Simulation summary

formula	symmetry	system	theory	calculated band-gap energy [eV]
ScMn2B6	Immm	spins ferromagnetic	r2SCAN	0.00